Relaxed structures from a DFT study of these cases:
- C on Si's site with added H near the interface of nitrided SiO2 on 4H-SiC(11-20)
- C on Si's site near the interface of nitrided SiO2 on 4H-SiC(11-20)

They can include metastable forms and reference structures, such as a clean host or a free molecule. Learned potentials proposed many of the starting structures, and made any amorphous part.

A periodic cell (C69H5N12O60Si106, charge -3), relaxed in r2SCAN:
252
Lattice="10.6618 0 0 0 10.0772 0 0.2082 1.0451 27.3764" pbc="T T T"
Si 2.617 0.181 0.626
C 2.716 2.133 0.577
Si 0.947 2.897 0.683
Si 9.926 5.397 0.708
Si 6.162 7.834 0.739
C 6.281 9.708 0.7
Si 7.994 0.413 0.752
Si 6.253 2.863 0.816
Si 4.567 5.293 0.801
Si 0.906 7.84 0.785
N 0.978 9.603 0.839
N 7.845 2.163 0.924
N 6.194 4.616 0.904
N 0.852 4.666 0.852
N 4.586 7.05 0.894
N 9.971 7.148 0.89
C 0.027 2.135 2.15
C 8.908 4.683 2.129
C 3.598 9.671 2.13
Si 0.064 0.252 2.184
Si 5.353 0.273 2.212
Si 3.56 2.761 2.228
Si 8.907 2.791 2.212
C 3.561 4.652 2.227
Si 1.798 5.277 2.225
Si 7.14 5.299 2.217
C 1.844 7.158 2.218
C 7.174 7.181 2.156
Si 3.617 7.77 2.226
Si 8.948 7.809 2.189
C 8.944 9.706 2.156
C 5.332 2.158 2.266
Si 2.697 0.226 3.719
Si 0.899 2.772 3.74
Si 9.803 5.286 3.746
C 9.799 7.193 3.749
Si 6.265 7.814 3.74
C 0.918 9.701 3.741
C 6.267 9.704 3.732
Si 8.056 0.265 3.751
C 2.683 2.128 3.751
C 8.052 2.162 3.766
Si 6.264 2.782 3.792
C 0.915 4.657 3.758
C 6.268 4.675 3.771
Si 4.471 5.294 3.773
C 4.487 7.186 3.765
Si 0.934 7.813 3.767
Si 0.042 0.253 5.288
Si 5.379 0.259 5.285
C 0.041 2.147 5.297
C 5.372 2.15 5.305
Si 3.593 2.767 5.298
Si 8.928 2.782 5.305
C 3.592 4.655 5.298
C 8.92 4.666 5.289
Si 1.811 5.294 5.289
Si 7.148 5.296 5.31
C 1.811 7.185 5.29
C 7.144 7.194 5.277
Si 3.588 7.815 5.285
Si 8.923 7.817 5.298
C 3.597 9.703 5.269
C 8.928 9.703 5.282
Si 2.709 0.261 6.825
C 2.705 2.149 6.834
C 8.041 2.153 6.849
Si 0.934 2.775 6.836
Si 6.261 2.787 6.839
C 0.932 4.662 6.83
C 6.263 4.671 6.846
Si 4.484 5.291 6.836
Si 9.816 5.302 6.829
C 4.472 7.191 6.819
C 9.806 7.191 6.832
Si 0.917 7.815 6.822
Si 6.255 7.818 6.832
C 0.932 9.702 6.832
C 6.262 9.706 6.813
Si 8.038 10.333 6.828
Si 5.377 10.342 8.347
C 10.707 2.15 8.374
C 5.376 2.163 8.372
Si 3.596 2.784 8.369
Si 8.934 2.779 8.387
C 3.596 4.663 8.37
C 8.934 4.665 8.373
Si 1.819 5.293 8.367
Si 7.157 5.317 8.379
C 1.802 7.19 8.352
C 7.137 7.201 8.367
Si 3.588 7.818 8.361
Si 8.906 7.813 8.369
C 3.597 9.709 8.36
C 8.936 9.702 8.367
Si 10.71 10.335 8.378
C 2.709 2.159 9.922
C 8.043 2.151 9.928
Si 0.928 2.777 9.911
Si 6.268 2.792 9.909
C 0.935 4.661 9.911
C 6.283 4.687 9.93
Si 4.5 5.308 9.893
Si 9.814 5.285 9.917
C 4.484 7.187 9.871
C 9.781 7.182 9.922
Si 0.925 7.808 9.902
Si 6.237 7.848 9.943
C 0.934 9.699 9.924
C 6.28 9.724 9.859
Si 2.708 10.337 9.905
Si 8.049 10.336 9.906
C 5.386 2.159 11.425
C 3.646 4.685 11.449
Si 1.856 5.296 11.42
C 1.857 7.194 11.395
Si 3.689 7.85 11.422
C 3.592 9.735 11.445
Si 5.397 10.293 11.395
C 10.707 2.136 11.458
Si 3.612 2.788 11.453
Si 8.914 2.753 11.474
C 8.918 4.658 11.473
Si 7.138 5.349 11.492
C 7.066 7.274 11.53
Si 8.907 7.811 11.481
C 8.943 9.694 11.454
Si 10.716 10.31 11.476
C 5.929 8.074 12.333
C 4.683 7.265 12.934
Si 1.031 7.781 12.948
C 6.271 9.567 12.885
C 2.682 2.152 13.041
Si 0.911 2.726 13.008
Si 6.263 2.764 12.971
C 0.963 4.628 12.98
Si 4.558 5.345 12.982
Si 9.872 5.281 12.962
C 9.911 7.164 12.983
Si 8.047 10.223 13.014
Si 2.715 10.346 12.99
C 8.015 2.081 13.063
C 6.31 4.664 13.066
C 0.969 9.671 13.085
H 6.728 7.534 14.142
N 5.252 2.095 14.248
N 2.113 7.083 14.188
N 10.603 1.985 14.335
N 3.567 4.633 14.309
Si 5.365 10.394 14.306
Si 3.687 2.87 14.434
Si 1.956 5.358 14.382
Si 3.684 7.826 14.404
N 9.036 9.546 14.382
Si 9.015 2.723 14.537
Si 7.305 5.309 14.533
Si 9.033 7.781 14.502
C 3.663 9.681 14.466
Si 10.618 10.312 14.547
C 9.065 4.624 14.574
N 7.478 7.031 14.613
H 3.175 10.018 15.388
O 6.348 10.07 15.559
O 1.029 5.108 15.737
H 8.455 2.239 15.823
O 9.855 7.084 15.772
O 6.502 4.758 15.852
Si 10.09 5.458 15.904
O 4.25 7.344 15.879
O 3.168 2.528 15.978
O 0.467 9.899 16.095
Si 6.433 10.007 17.128
O 4.168 4.676 17.169
Si 5.763 5.005 17.237
Si 3.348 3.305 17.389
O 9.628 5.012 17.41
Si 4.696 7.583 17.397
O 7.829 9.357 17.57
O 5.883 6.533 17.744
O 5.212 9.095 17.663
Si 0.559 9.955 17.709
O 6.445 1.405 17.756
O 1.923 3.552 18.094
O 0.411 1.416 18.173
O 6.392 3.988 18.329
O 1.984 9.422 18.272
O 4.222 2.456 18.482
O 3.486 7.332 18.454
O 10.116 9.127 18.591
Si 5.826 2.528 18.706
Si 0.98 2.64 19.033
Si 9.928 5.001 18.985
Si 8.556 9.27 18.995
O 0.484 6.026 19.327
Si 2.79 8.495 19.326
O 10.367 3.525 19.486
O 7.911 8.003 19.77
O 8.665 5.48 19.9
O 8.279 10.559 19.956
O 3.965 9.319 20.07
O 6.275 2.26 20.224
O 1.856 2.146 20.299
O 1.834 7.89 20.497
Si 0.693 6.784 20.742
Si 8.461 6.854 20.751
Si 7.212 1.174 20.966
O 9.927 7.407 21.213
Si 4.574 9.762 21.492
O 6.165 10.115 21.491
Si 2.37 1.823 21.781
O 3.764 1.022 21.876
O 1.05 5.719 21.916
O 7.485 6.623 22.011
O 8.064 1.966 22.099
O 1.183 0.968 22.486
O 4.302 8.558 22.533
O 9.693 4.117 22.641
O 2.666 3.156 22.655
O 7.012 4.223 22.905
Si 8.333 3.277 23.026
Si 0.185 5.16 23.177
Si 6.851 5.799 23.276
O 5.31 6.299 23.532
Si 4.928 7.869 23.856
O 10.173 6.371 23.974
O 6.378 8.523 24.067
Si 1.017 10.838 24.089
Si 2.324 3.39 24.228
O 1.209 4.544 24.248
O 10.122 10.731 24.432
O 1.901 9.578 24.523
O 8.575 2.788 24.552
O 7.696 5.976 24.648
O 1.637 2.059 24.829
O 8.864 8.26 25.036
O 7.551 10.524 24.976
O 3.606 3.745 25.113
Si 9.092 6.664 25.131
O 3.977 8.205 25.125
Si 8.878 1.337 25.201
Si 7.412 8.941 25.216
Si 2.829 9.164 25.796
O 9.521 6.127 26.581
O 6.883 8.42 26.631
O 3.367 10.486 26.611
Si 4.039 3.997 26.664
O 9.136 1.327 26.776
O 5.597 3.483 26.841
H 0.424 3.627 26.811
O 4.106 5.633 26.842
O 1.848 8.357 26.787
H 5.952 11.108 27.189

A periodic cell (C69H5N12O60Si106, charge -1), relaxed in r2SCAN:
252
Lattice="10.6618 0 0 0 10.0772 0 0.2082 1.0451 27.3764" pbc="T T T"
Si 2.625 0.178 0.596
C 2.713 2.142 0.558
Si 0.937 2.895 0.636
Si 8.004 0.417 0.725
Si 9.938 5.398 0.685
Si 6.189 7.829 0.714
C 6.291 9.704 0.698
Si 6.256 2.869 0.787
Si 4.576 5.3 0.779
Si 0.924 7.852 0.773
N 0.993 9.617 0.845
N 7.842 2.167 0.908
N 6.2 4.622 0.899
N 0.864 4.657 0.853
N 4.612 7.053 0.901
N 9.996 7.149 0.898
C 0.028 2.143 2.13
C 8.921 4.683 2.126
C 3.606 9.675 2.124
Si 0.063 0.253 2.17
Si 5.363 0.279 2.2
C 5.335 2.163 2.245
Si 3.569 2.76 2.204
Si 8.899 2.793 2.18
C 3.569 4.658 2.218
Si 1.805 5.288 2.207
Si 7.151 5.301 2.204
C 1.861 7.169 2.221
C 7.191 7.188 2.156
Si 3.633 7.768 2.208
Si 8.966 7.814 2.185
C 8.949 9.716 2.154
Si 2.704 0.237 3.711
Si 8.055 0.266 3.738
C 2.679 2.136 3.724
Si 0.903 2.77 3.725
C 0.92 4.662 3.748
Si 9.806 5.301 3.734
Si 6.283 7.817 3.74
C 0.923 9.705 3.737
C 6.271 9.709 3.725
C 8.05 2.169 3.751
Si 6.257 2.785 3.768
C 6.271 4.68 3.762
Si 4.48 5.292 3.766
C 4.502 7.193 3.762
C 9.814 7.202 3.753
Si 0.941 7.812 3.758
Si 0.043 0.259 5.285
Si 5.378 0.26 5.273
C 5.367 2.156 5.289
C 10.696 2.153 5.274
Si 3.584 2.772 5.278
Si 8.923 2.781 5.297
C 3.589 4.661 5.289
C 8.923 4.671 5.278
Si 1.81 5.292 5.291
Si 7.148 5.304 5.302
C 1.822 7.19 5.287
C 7.156 7.198 5.281
Si 3.602 7.817 5.29
Si 8.931 7.819 5.296
C 3.597 9.707 5.258
C 8.928 9.708 5.278
Si 2.703 0.263 6.812
Si 8.037 0.263 6.827
C 2.7 2.156 6.816
C 8.033 2.159 6.832
Si 0.923 2.778 6.823
Si 6.255 2.787 6.832
C 0.924 4.666 6.824
C 6.26 4.676 6.835
Si 4.48 5.3 6.831
Si 9.812 5.3 6.831
C 4.481 7.197 6.82
C 9.813 7.195 6.83
Si 0.926 7.817 6.827
Si 6.259 7.822 6.826
C 0.927 9.707 6.822
C 6.259 9.71 6.806
C 3.588 9.716 8.346
Si 5.369 10.351 8.344
C 5.367 2.17 8.357
C 10.699 2.153 8.358
Si 3.589 2.787 8.368
Si 8.922 2.778 8.381
C 3.591 4.674 8.359
C 8.925 4.667 8.367
Si 1.811 5.299 8.368
Si 7.151 5.308 8.383
C 1.805 7.195 8.353
C 7.148 7.2 8.359
Si 3.586 7.825 8.357
Si 8.92 7.817 8.378
C 8.925 9.707 8.362
Si 10.699 10.337 8.375
C 2.699 2.165 9.907
C 8.033 2.154 9.917
Si 0.917 2.775 9.911
Si 6.261 2.802 9.904
C 0.924 4.663 9.899
C 6.272 4.695 9.923
Si 4.493 5.313 9.897
Si 9.801 5.291 9.927
C 4.484 7.208 9.87
C 9.778 7.186 9.923
Si 0.91 7.811 9.901
Si 6.254 7.836 9.9
C 0.923 9.703 9.915
C 6.258 9.72 9.855
Si 2.698 10.346 9.9
Si 8.038 10.334 9.915
C 10.693 2.14 11.444
C 5.383 2.182 11.421
C 3.635 4.692 11.435
Si 1.841 5.285 11.429
C 1.83 7.188 11.39
Si 3.604 7.833 11.408
C 3.589 9.729 11.421
Si 5.378 10.357 11.383
Si 3.597 2.797 11.454
Si 8.9 2.751 11.489
C 8.905 4.663 11.469
Si 7.126 5.351 11.513
C 7.037 7.29 11.521
Si 8.9 7.813 11.503
C 8.93 9.697 11.452
Si 10.702 10.314 11.485
C 6.111 7.947 12.713
C 4.644 7.29 12.888
C 6.234 9.583 12.85
C 2.674 2.154 13.022
Si 0.9 2.722 13.012
Si 6.269 2.788 12.998
C 0.956 4.626 12.967
Si 4.561 5.35 12.987
Si 9.856 5.275 12.986
C 9.88 7.16 12.987
Si 0.996 7.774 12.967
Si 8.043 10.219 13.038
Si 2.704 10.344 12.989
C 8.01 2.083 13.064
C 6.316 4.687 13.079
C 0.958 9.665 13.066
H 6.611 7.616 13.624
N 5.232 2.099 14.226
N 2.1 7.076 14.168
N 10.606 1.965 14.315
N 3.564 4.634 14.282
Si 5.351 10.403 14.313
Si 3.677 2.874 14.439
Si 1.955 5.351 14.385
Si 3.664 7.828 14.406
N 9.03 9.534 14.376
C 3.65 9.683 14.461
Si 9.031 2.723 14.554
C 9.095 4.596 14.58
Si 7.343 5.349 14.625
Si 9.005 7.734 14.587
Si 10.606 10.297 14.554
N 7.55 6.978 14.841
H 3.148 10.023 15.375
O 6.374 10.099 15.523
O 1.062 5.055 15.731
O 10.042 7.1 15.747
H 8.466 2.209 15.822
O 6.491 4.64 15.841
O 4.241 7.303 15.838
Si 10.128 5.464 15.911
O 3.147 2.521 15.959
O 0.481 9.885 16.076
O 4.166 4.645 17.149
Si 6.451 9.987 17.1
Si 5.768 4.955 17.226
Si 3.338 3.285 17.388
O 9.633 5.016 17.399
Si 4.714 7.543 17.357
O 7.848 9.347 17.546
O 5.224 9.061 17.589
O 6.435 1.376 17.744
O 5.893 6.491 17.7
Si 0.57 9.933 17.7
O 0.408 1.396 18.145
O 1.912 3.536 18.082
O 6.378 3.957 18.343
O 2.002 9.408 18.252
O 3.496 7.31 18.409
O 4.21 2.419 18.464
O 10.128 9.102 18.575
Si 5.814 2.492 18.703
Si 0.965 2.62 19.014
Si 9.925 4.986 18.977
Si 8.566 9.254 18.978
O 0.491 5.999 19.317
Si 2.81 8.467 19.295
O 10.35 3.501 19.465
O 7.919 7.99 19.756
O 8.666 5.465 19.894
O 8.287 10.542 19.942
O 4.003 9.271 20.043
O 6.259 2.218 20.22
O 1.839 2.122 20.28
O 1.852 7.869 20.468
Si 0.707 6.77 20.722
Si 8.472 6.845 20.738
Si 7.217 1.146 20.954
O 9.94 7.389 21.203
Si 4.589 9.734 21.467
O 6.18 10.082 21.494
Si 2.377 1.797 21.747
O 3.763 0.99 21.837
O 1.068 5.709 21.904
O 7.503 6.617 22.012
O 8.066 1.946 22.092
O 1.191 0.953 22.478
O 4.303 8.549 22.535
O 2.682 3.128 22.628
O 9.699 4.107 22.625
O 7.021 4.209 22.908
Si 8.341 3.262 23.003
Si 0.197 5.145 23.149
Si 6.865 5.787 23.263
O 5.327 6.29 23.54
Si 4.945 7.861 23.841
O 10.198 6.351 23.974
O 6.393 8.519 24.066
Si 1.036 10.828 24.073
Si 2.332 3.372 24.188
O 1.213 4.517 24.23
O 10.148 10.711 24.448
O 8.594 2.778 24.538
O 1.919 9.569 24.525
O 7.706 5.968 24.648
O 1.667 2.042 24.825
O 8.89 8.249 25.039
O 7.57 10.516 25.002
O 3.609 3.747 25.087
Si 9.107 6.649 25.107
O 4.011 8.203 25.137
Si 8.9 1.332 25.185
Si 7.437 8.929 25.198
Si 2.857 9.16 25.776
Si 4.037 4.003 26.621
O 9.533 6.126 26.579
O 6.916 8.408 26.63
O 3.391 10.487 26.614
O 9.157 1.336 26.774
O 5.591 3.488 26.831
H 0.405 3.631 26.775
O 4.105 5.632 26.843
O 1.883 8.368 26.799
H 5.96 11.093 27.183

A periodic cell (C69H5N12O60Si106, charge -1), relaxed in r2SCAN:
252
Lattice="10.6618 0 0 0 10.0772 0 0.2082 1.0451 27.3764" pbc="T T T"
Si 2.634 0.169 0.603
C 2.722 2.131 0.561
Si 0.946 2.881 0.639
Si 8.015 0.401 0.731
Si 9.949 5.386 0.684
Si 6.198 7.815 0.718
C 6.302 9.688 0.703
Si 6.265 2.853 0.784
Si 4.587 5.286 0.78
Si 0.934 7.841 0.776
N 1.004 9.605 0.85
N 7.852 2.152 0.906
N 0.875 4.644 0.851
N 6.211 4.606 0.896
N 4.622 7.038 0.906
N 10.008 7.137 0.899
C 0.039 2.127 2.131
C 8.933 4.667 2.122
C 3.618 9.659 2.128
Si 0.074 0.238 2.175
Si 5.375 0.262 2.205
C 5.346 2.146 2.243
Si 3.581 2.744 2.205
Si 8.909 2.777 2.178
C 3.581 4.642 2.219
Si 1.817 5.272 2.207
Si 7.163 5.283 2.201
C 1.873 7.153 2.221
C 7.204 7.171 2.157
Si 3.645 7.752 2.213
Si 8.979 7.799 2.187
C 8.961 9.7 2.157
Si 2.718 0.218 3.716
Si 8.068 0.248 3.74
C 2.692 2.118 3.724
C 8.062 2.151 3.748
Si 0.916 2.752 3.726
C 0.933 4.645 3.747
Si 9.82 5.283 3.731
Si 6.297 7.798 3.745
C 0.937 9.687 3.74
C 6.285 9.691 3.73
Si 6.269 2.767 3.766
C 6.284 4.661 3.758
Si 4.493 5.274 3.767
C 4.516 7.175 3.767
C 9.828 7.184 3.752
Si 0.956 7.794 3.761
Si 0.058 0.239 5.289
Si 5.393 0.238 5.281
C 0.047 2.133 5.273
C 5.379 2.134 5.284
Si 3.598 2.75 5.279
Si 8.936 2.761 5.294
C 3.603 4.641 5.289
C 8.938 4.651 5.272
Si 1.825 5.273 5.291
Si 7.162 5.283 5.296
C 1.84 7.171 5.29
C 7.173 7.178 5.287
Si 3.62 7.796 5.298
Si 8.948 7.801 5.296
C 3.612 9.685 5.264
C 8.943 9.689 5.278
C 2.712 2.132 6.816
C 8.045 2.138 6.825
Si 0.937 2.756 6.822
Si 6.268 2.76 6.826
C 0.94 4.645 6.822
C 6.274 4.652 6.824
Si 4.496 5.276 6.832
Si 9.828 5.281 6.823
C 4.502 7.173 6.83
C 9.832 7.176 6.827
Si 0.947 7.797 6.83
Si 6.28 7.8 6.839
C 0.944 9.686 6.826
C 6.276 9.685 6.814
Si 2.72 10.316 6.822
Si 8.053 10.32 6.827
C 5.378 2.13 8.34
C 10.708 2.134 8.355
Si 3.604 2.754 8.367
Si 8.931 2.758 8.376
C 3.605 4.646 8.358
C 8.939 4.647 8.353
Si 1.829 5.277 8.365
Si 7.166 5.286 8.367
C 1.833 7.172 8.356
C 7.172 7.179 8.38
Si 3.612 7.799 8.373
Si 8.945 7.802 8.373
C 3.608 9.687 8.357
C 8.941 9.69 8.359
Si 5.389 10.314 8.362
Si 10.716 10.317 8.378
C 2.703 2.131 9.899
C 8.04 2.139 9.912
Si 0.933 2.753 9.903
Si 6.254 2.774 9.88
C 0.938 4.646 9.893
C 6.275 4.647 9.875
Si 4.501 5.277 9.898
Si 9.823 5.279 9.901
C 4.512 7.173 9.891
C 9.824 7.174 9.907
Si 0.957 7.796 9.906
Si 6.279 7.796 9.945
C 0.944 9.682 9.919
C 6.275 9.687 9.891
Si 2.722 10.311 9.917
Si 8.049 10.32 9.912
C 10.719 2.124 11.434
C 5.336 2.199 11.362
Si 3.583 2.783 11.439
C 8.94 4.639 11.429
C 3.607 4.662 11.424
Si 7.148 5.225 11.439
Si 1.838 5.277 11.43
C 1.883 7.182 11.413
C 8.932 9.688 11.441
Si 5.392 10.394 11.411
Si 8.943 2.759 11.464
C 7.111 7.11 11.521
Si 3.7 7.795 11.462
Si 8.93 7.792 11.46
C 3.619 9.696 11.451
Si 10.713 10.303 11.477
C 6.372 7.422 12.894
C 6.292 10.163 12.92
C 2.679 2.152 13.034
C 8.095 2.184 13.03
Si 0.905 2.717 13.01
Si 6.252 2.654 12.967
C 0.938 4.631 12.975
C 6.265 4.559 12.984
Si 4.514 5.246 12.982
Si 9.848 5.282 12.951
C 4.776 7.107 12.983
C 9.91 7.17 12.963
Si 1.031 7.802 12.967
H 6.357 8.501 12.968
Si 2.724 10.339 13.006
Si 8.055 10.369 12.994
C 0.959 9.68 13.076
N 7.25 7.015 14.068
N 2.143 7.126 14.167
N 10.603 1.991 14.332
N 5.21 2.239 14.337
N 3.489 4.645 14.311
N 8.977 9.577 14.32
Si 7.223 5.297 14.403
Si 1.903 5.413 14.39
Si 3.751 7.82 14.418
Si 8.829 7.811 14.356
Si 5.364 10.554 14.365
Si 9.028 2.775 14.524
Si 3.632 2.907 14.478
C 9.008 4.658 14.534
C 3.701 9.689 14.456
Si 10.578 10.309 14.548
H 3.169 9.976 15.374
O 6.331 10.13 15.592
O 0.894 5.292 15.699
O 9.461 7.119 15.723
H 8.438 2.273 15.787
O 6.487 4.913 15.801
Si 9.932 5.541 15.881
O 4.254 7.331 15.892
O 3.08 2.548 15.998
O 0.414 9.871 16.078
O 4.165 4.684 17.123
Si 5.754 5.039 17.208
Si 6.403 10.016 17.16
Si 3.325 3.335 17.403
O 9.536 5.078 17.39
Si 4.673 7.588 17.42
O 7.794 9.347 17.583
O 5.17 9.105 17.663
Si 0.534 9.97 17.699
O 6.42 1.398 17.809
O 5.862 6.546 17.776
O 0.417 1.448 18.104
O 1.903 3.611 18.103
O 6.407 3.991 18.25
O 1.956 9.425 18.254
O 3.442 7.328 18.444
O 4.21 2.502 18.496
O 10.092 9.163 18.593
Si 5.817 2.564 18.712
Si 0.94 2.671 18.998
Si 9.865 5.024 18.962
Si 8.531 9.293 19.006
O 0.432 6.035 19.307
Si 2.752 8.495 19.316
O 10.303 3.535 19.422
O 7.895 8.035 19.8
O 8.617 5.495 19.899
O 8.26 10.597 19.947
O 3.936 9.307 20.059
O 6.282 2.337 20.234
O 1.791 2.163 20.278
O 1.798 7.891 20.485
Si 0.665 6.778 20.727
Si 8.437 6.867 20.759
Si 7.193 1.211 20.956
O 9.908 7.395 21.229
Si 4.553 9.777 21.466
O 6.137 10.149 21.457
Si 2.34 1.832 21.742
O 3.733 1.036 21.834
O 1.04 5.704 21.892
O 7.471 6.628 22.029
O 8.045 1.962 22.121
O 1.17 0.97 22.474
O 4.301 8.588 22.536
O 2.644 3.162 22.625
O 9.684 4.111 22.641
O 7.004 4.222 22.938
Si 8.325 3.276 23.033
Si 0.183 5.153 23.154
Si 6.844 5.801 23.285
O 5.307 6.31 23.549
Si 4.94 7.886 23.837
O 10.18 6.364 23.968
O 6.393 8.534 24.058
Si 1.022 10.841 24.069
Si 2.315 3.39 24.192
O 1.204 4.544 24.242
O 10.134 10.718 24.44
O 1.911 9.586 24.523
O 8.585 2.788 24.565
O 7.691 5.987 24.665
O 1.647 2.058 24.82
O 8.888 8.26 25.045
O 7.56 10.524 25.014
O 3.602 3.745 25.087
Si 9.101 6.66 25.113
O 4.008 8.221 25.132
Si 8.894 1.335 25.194
Si 7.433 8.935 25.201
Si 2.851 9.171 25.772
Si 4.043 3.993 26.62
O 9.54 6.125 26.576
O 6.91 8.399 26.625
O 3.394 10.491 26.612
O 9.169 1.319 26.78
O 5.596 3.475 26.827
H 0.413 3.617 26.778
O 4.113 5.622 26.843
O 1.886 8.368 26.794
H 5.97 11.08 27.19
